Computed values

Q: What does RPBE + harmonic transition-state theory on rescaled r2SCAN geometries and vibrations give for Cᵢ diffusion in scandium trialuminide in Pm3̄m (in 1 bar CH₄ + 1 bar H₂, dilute limit assumed, compound phases excluded) (remark: not checked against measurements)?
A: The log₁₀ of the permeability Φ (atoms m⁻¹ s⁻¹) at 100 °C is -22.7, the log₁₀ of the permeability Φ (atoms m⁻¹ s⁻¹) at 400 °C is 0.1 and the log₁₀ of the permeability Φ (atoms m⁻¹ s⁻¹) at 800 °C is 10.8.

Q: What does PBEsol + harmonic transition-state theory on rescaled r2SCAN geometries and vibrations give for Oᵢ diffusion in tungsten in Pm3̄n (exposed to O₂ at 1 bar, extrapolated from infinite dilution, ignoring compound formation) (remark: the same calculation in r2SCAN missed its lab check on diffusivities; beyond the dilute limit, so only a formal value)?
A: The log₁₀ of the permeability Φ (atoms m⁻¹ s⁻¹) at 100 °C is 8.4 and the log₁₀ of the permeability Φ (atoms m⁻¹ s⁻¹) at 400 °C is 12.4.

Q: What does PBEsol + harmonic transition-state theory on rescaled r2SCAN geometries and vibrations give for Pᵢ diffusion in copper dialuminide in I4/mcm (along the fastest direction [001], p(P2) = 1 bar, assuming a dilute solution and no compound formation) (remark: not checked against measurements)?
A: The log₁₀ of the permeability Φ (atoms m⁻¹ s⁻¹) at 100 °C is 13.1, the log₁₀ of the permeability Φ (atoms m⁻¹ s⁻¹) at 400 °C is 15.2 and the log₁₀ of the permeability Φ (atoms m⁻¹ s⁻¹) at 800 °C is 16.2.

Task: estimate the r2SCAN + harmonic transition-state theory result for Cl migration by the interstitial mechanism in TiSi2 in Fddd (at rest Cl takes a site of Si and pushes that atom out, with a the shortest axis and c the longest, in the fastest direction, along [001], under 1 bar each of HCl and H2, as if the solution stayed dilute and no compound formed) (remark: not checked against measurements).
Answer: log₁₀ of the permeability Φ (atoms m⁻¹ s⁻¹) at 100 °C -59.4, log₁₀ of the permeability Φ (atoms m⁻¹ s⁻¹) at 400 °C -25.5 and log₁₀ of the permeability Φ (atoms m⁻¹ s⁻¹) at 800 °C -9.7

Task: estimate the PBEsol + harmonic transition-state theory on rescaled r2SCAN geometries and vibrations result for Oᵢ diffusion in hafnium nitride in Fm3̄m (exposed to O₂ at 1 bar, extrapolated from infinite dilution, ignoring compound formation) (remark: not checked against measurements).
Answer: log₁₀ of the permeability Φ (atoms m⁻¹ s⁻¹) at 400 °C 1.7 and log₁₀ of the permeability Φ (atoms m⁻¹ s⁻¹) at 800 °C 7.9

Q: What does RPBE + harmonic transition-state theory on rescaled r2SCAN geometries and vibrations give for Cᵢ diffusion in titanium aluminide in P4/mmm (highest-D direction, (001) in-plane, exposed to CH₄ and H₂ each at 1 bar, Henrian behavior and no compound precipitation assumed) (remark: not checked against measurements; run without spin, though r2SCAN would give the crystal moments; reaching this path from the most stable site may cost more; beyond the dilute limit, so only a formal value)?
A: The log₁₀ of the permeability Φ (atoms m⁻¹ s⁻¹) at 100 °C is -9.3, the log₁₀ of the permeability Φ (atoms m⁻¹ s⁻¹) at 400 °C is 7.3 and the log₁₀ of the permeability Φ (atoms m⁻¹ s⁻¹) at 800 °C is 15.4.

Task: estimate the r2SCAN+rVV10 + harmonic transition-state theory on rescaled r2SCAN geometries and vibrations result for Nᵢ diffusion in rhodium silicide in Pnma (∥ [010] (fastest axis), P_NH₃ = P_H₂ = 1 bar, dilute behavior assumed, formation of compound phases excluded) (remark: not checked against measurements).
Answer: log₁₀ of the permeability Φ (atoms m⁻¹ s⁻¹) at 100 °C -24.8, log₁₀ of the permeability Φ (atoms m⁻¹ s⁻¹) at 400 °C -3.4 and log₁₀ of the permeability Φ (atoms m⁻¹ s⁻¹) at 800 °C 6.8